Calculated properties

Calculations on a (010)-oriented SrMo2O4(AsO4)2 surface (P21/c) (slab: large) with the study of adsorption in HSE06+D4 (starting from r2SCAN's structures) yield an E_ads of H2O (HSE06+D4) of -0.86 eV.

With the study of adsorption in HSE06+D4 (starting from r2SCAN's structures), we obtain for the (0001) surface plane of pyrophanite (MnTiO3) an E_ads of H2O (HSE06+D4) of -0.87 eV, an E_ads of NH3 (HSE06+D4) of -0.94 eV and a HSE06+D4 adsorption energy difference (H2O minus NH3) of 0.07 eV.

Calculations on a (10-10)-oriented Zn2InGaO5 surface (P63/mmc) with the study of adsorption in HSE06+D4 (starting from r2SCAN's structures) yield an E_ads of H2O (HSE06+D4) of -1.20 eV, an E_ads of NH3 (HSE06+D4) of -1.35 eV and a HSE06+D4 adsorption energy difference (H2O minus NH3) of 0.15 eV.

Calculations on a (110)-oriented Ti2Si2O7 surface (C2/m) with the study of adsorption in HSE06+D4 (starting from r2SCAN's structures) yield an E_ads of H2O (HSE06+D4) of -1.03 eV, an E_ads of NH3 (HSE06+D4) of -1.22 eV and a HSE06+D4 adsorption energy difference (H2O minus NH3) of 0.18 eV.

Calculations on a (010)-oriented VO surface (Pmmn) with the study of adsorption in HSE06+D4 (starting from r2SCAN's structures) yield an E_ads of H2O (HSE06+D4) of -0.70 eV, an E_ads of NH3 (HSE06+D4) of -0.83 eV and a HSE06+D4 adsorption energy difference (H2O minus NH3) of 0.14 eV.

With the study of adsorption in HSE06+D4 (starting from r2SCAN's structures), we obtain for a (10-11)-oriented Cs2Pt(IO3)6 surface (R-3) an E_ads of H2O (HSE06+D4) of -0.86 eV.

Calculations on the (010) surface of Li2V2Si5O13 (P-1) with the study of adsorption in HSE06+D4 (starting from r2SCAN's structures) yield an E_ads of H2O (HSE06+D4) of -0.96 eV, an E_ads of NH3 (HSE06+D4) of -1.03 eV and a HSE06+D4 adsorption energy difference (H2O minus NH3) of 0.07 eV.

With the study of adsorption in HSE06+D4 (starting from r2SCAN's structures), we obtain for the (100) surface plane of bunsenite (NiO) (slab: large) an E_ads of H2O (HSE06+D4) of -0.61 eV, an E_ads of NH3 (HSE06+D4) of -0.80 eV and a HSE06+D4 adsorption energy difference (H2O minus NH3) of 0.19 eV.